| formula | space group | system | method | remark | result |
|---|---|---|---|---|---|
| Li3TiIn4 | P4/mmm | (001) surface | r²SCAN | - | surface energy 0.7 J/m^2 |
| Zr₄SiC₃ | P6₃/mmc | - | r²SCAN | - | shear modulus G 134 GPa; elastic modulus (E) 323 GPa |
| Al₅In₃O₁₂ | Ia3̄d | - | r2SCAN, averaged at 300 K, over all directions | - | average hole effective mass 14.11 m0 |
| IrCuO₄ | Cmmm | - | r²SCAN | - | magnetization M 0.0 Bohr magnetons per atom |
| barium zinc oxysulfide (BaZnOS) | Cmcm | - | r2SCAN+rVV10 | - | calculated density 5.41 g cm⁻³; energy above the lowest-energy combination of other phases -40 meV per atom; cohesive energy (E_coh) 4.54 eV/atom |
| AlPd₆Se₂ | I4mm | - | r²SCAN | - | shear modulus G 31 GPa; elastic modulus (E) 86 GPa |
| Na5UO5 | C2/m | - | Boltzmann equation in r2SCAN | without scattering by spins | ratio of maximum to minimum directional lattice thermal conductivity at room temperature from the Boltzmann transport equation with the r2SCAN functional 1.51; smallest principal value of the lattice thermal conductivity tensor at room temperature from the Boltzmann transport equation with r²SCAN 4.33 W/mK; orientationally averaged κ_lat at room temperature from r2SCAN 5.51 W/mK |
| Zn₂Na₂O₃ | P2₁/c | - | r²SCAN | - | K_0 82 GPa |